crystal; system; method; remark; O K-edge onset shift relative to the same atom without the defect, averaged over the 3 sites bonded to 2 In and 1 Ga [eV]; mean change in the O K-edge absorption threshold of each atom on introducing the defect, over the 3 O atoms bonded to 3 In [eV]; O K-edge onset shift relative to the same atom without the defect, averaged over the 3 sites bonded to 1 In and 1 Ga [eV]; edge-onset shift of the O K-edge X-ray absorption, same atom with versus without the defect, mean over 4 sites bonded to 1 In, 1 Ga and 1 Zn [eV]; O K-edge onset shift relative to the same atom without the defect, averaged over the 7 sites bonded to 1 In and 2 Zn [eV]
reduced-density amorphous InGaZnO4 (ρ = 4.75 g cm⁻³); hydroxyl's O at interstitial H (charge +1); r²SCAN with half a core hole; "such values missed their lab check; a learned potential made the glass; some sites aren't minima in HSE06; some sites include a lasting rearrangement of the glass"; 1.92; 2.30; 2.22; 2.33; 2.19